{"formula": "TaVMo8Ge3Si3", "sg": "C2", "xc": "r2SCAN+rVV10", "computed band gap [eV]": 0.00}
{"formula": "RuCoPdNiSi8", "sg": "Cm", "xc": "PBE", "remark": "doubtful: the cell and its end members may not have kept one structure", "energy of mixing from RuCo2NiSi8 and RuPd2NiSi8 in the Cm structure [meV/atom]": 0.815}
{"formula": "Li3Ga2", "sg": "R-3m, no. 166", "case": "(0001) face, film thickness 18.4 Å", "xc": "PBEsol", "work function [eV]": 4.30}
{"formula": "HfTa2Si6", "sg": "C222, no. 21", "xc": "PBEsol", "energy of formation [eV/atom]": -0.59}
{"formula": "ordered ZnS0.6Te0.2Se0.2", "sg": "P1, no. 1", "xc": "PBEsol+D3(BJ)", "remark": "doubtful: it includes the strain energy of another functional's geometry", "energy of mixing from Zn5S3Se2 and Zn5S3Te2 in the C2 structure [meV/atom]": 3.355}
{"formula": "In2GaSb3", "sg": "P3m1, no. 156", "case": "neutral indium-on-gallium antisite (InGa), 24 atoms/cell", "xc": "PBEsol", "mean outward shift of the defect site's first shell of neighbours [Å]": 0.113, "largest shift of a host atom [Å]": 0.138}
{"formula": "RuIrGeSi", "sg": "P4mm", "xc": "SevenNet-0 (machine-learned potential)", "remark": "doubtful: it relaxed to a cell whose proportions differ from the given one's by over 8%", "volume [Å³/atom]": 14.4}
{"formula": "β-trigermanium tetranitride", "case": "(0001) face, film thickness 7.8 Å", "xc": "PBE", "ionization energy [eV]": 5.94}
{"formula": "ordered Hf0.4Zr0.6S2", "sg": "C2/m, no. 12", "case": "2D form, 2-layer stack", "xc": "PET-OMAD-S+D3(BJ) (machine-learned potential)", "cleavage energy [J/m2]": 0.71}
{"formula": "scheelite-type strontium molybdate(VI)", "sg": "I41/a, no. 88", "case": "neutral strontium vacancy (VSr), relative to the pure elements, supercell of 24 atoms", "xc": "PBE", "defect formation energy [eV]": 10.78}
{"formula": "SbVSe4", "sg": "P-6m2", "case": "Cl substituting for Se (next to 3 Sb), 25% Cl", "xc": "PBE+D3(BJ)", "density of states within about 0.4 eV of the Fermi level [states/eV per atom]": 0.333, "spin polarisation near the Fermi level [%]": -6.93, "net spin moment of the cell [μB]": 0.968, "largest spin moment on one atom [μB]": 1.025}
{"formula": "CuSnO2", "sg": "P4mm, no. 99", "xc": "PBE+D3(BJ)", "lattice constant a [Å]": 3.856, "density [g/cm³]": 5.858, "mean distance to the nearest neighbour [Å]": 2.034, "mean spacing of the layers [Å]": 4.085}
{"formula": "Ag2ZnSiO4", "sg": "Pc, no. 7", "xc": "HSE06@PBE", "computed band gap [eV]": 2.14}
{"formula": "YScInN3", "sg": "Imm2, no. 44", "xc": "HSE06", "computed band gap [eV]": 2.28}
{"formula": "TiWCN", "sg": "P3m1, no. 156", "xc": "PET-MAD-S 1.6 (machine-learned potential)", "volume [Å³/atom]": 10.2}
{"formula": "SnSSe", "sg": "C2/m, no. 12", "case": "2D form, 1-layer slab", "xc": "PBE+D3(BJ)", "energy of formation [eV/atom]": -0.38}
{"formula": "HfSSe", "sg": "C2/m", "case": "sheet, 1 layer", "xc": "r2SCAN+D3(BJ)", "cleavage energy [J/m2]": 0.32}
{"formula": "ScTaPd2Sn2", "sg": "R3m, no. 160", "case": "(11-20) face, film thickness 4.5 Å", "xc": "PBE", "ionization energy [eV]": 4.14}
{"formula": "tetragonal zirconium oxide sulfide", "case": "neutral sulfur vacancy (VS), 24 atoms/cell", "xc": "PBE", "mean outward shift of the defect site's first shell of neighbours [Å]": -0.033, "largest shift of a host atom [Å]": 0.087}
{"formula": "ordered W0.5Mo0.5Si2", "case": "slab cut parallel to the (100) plane, ~8 Å slab cut parallel to {001} of the tetragonal parent structure, with Ge occupying the outermost Si sites", "xc": "PBE+SOC", "work function [eV]": 4.42}
{"formula": "ZrAsBr", "sg": "P3m1, no. 156", "xc": "PBEsol", "remark": "doubtful: it includes the strain energy of another functional's geometry", "energy of formation [eV/atom]": -1.00}
{"formula": "ordered AlTe0.375Se0.375S0.25", "sg": "Pm, no. 6", "xc": "r2SCAN+D3(BJ)", "mean distance from Al to its 4 nearest neighbours [Å]": 2.514}
{"formula": "Mg3ZnCd2Te6", "sg": "Cm, no. 8", "case": "(010) face, film thickness 6.8 Å", "xc": "r²SCAN", "electron affinity [eV]": 3.31}
{"formula": "Cu3HfSb2", "sg": "P4mm, no. 99", "xc": "PBE", "density of states within about 0.4 eV of the Fermi level [states/eV per atom]": 0.378}
{"formula": "ordered LaMg0.75Zn0.25", "sg": "Im-3m, no. 229", "xc": "r²SCAN", "density of states within about 0.4 eV of the Fermi level [states/eV per atom]": 0.952}
{"formula": "CdIn3", "sg": "P63/mmc, no. 194", "case": "(0001) face, film thickness 13.5 Å", "xc": "PBE", "work function [eV]": 3.81}
{"formula": "YSc2Al2N5", "sg": "R3m, no. 160", "case": "neutral scandium vacancy (VSc) (site 2 of 2), 40 atoms/cell", "xc": "PBEsol", "mean outward shift of the defect site's first shell of neighbours [Å]": 0.106, "largest shift of a host atom [Å]": 0.134}
{"formula": "caesium triiodide (CsI3)", "sg": "Pnma, no. 62", "case": "(001) face, film thickness 5.0 Å", "xc": "PBE+D3(BJ)", "electron affinity [eV]": 3.97}
{"formula": "HfZr2SnO8", "sg": "P-42m", "xc": "PBE", "remark": "doubtful", "hole mass (harmonic mean over directions) [m_e]": 1.924}
{"formula": "RuCuAl4", "sg": "I422, no. 97", "case": "(100) face, film thickness 8.9 Å", "xc": "PBEsol", "mean distance to the nearest neighbour [Å]": 2.502, "distance between the film's outermost nuclei [Å]": 7.384, "shortest distance between two atoms [Å]": 2.478}
{"formula": "Cd2I2BrCl", "case": "sheet", "xc": "r2SCAN+D3(BJ)", "ionization energy [eV]": 6.72}
{"formula": "AgP2BiSe6", "sg": "R-3, no. 148", "case": "2D form, 2-layer stack", "xc": "LDA", "ionization energy [eV]": 5.67}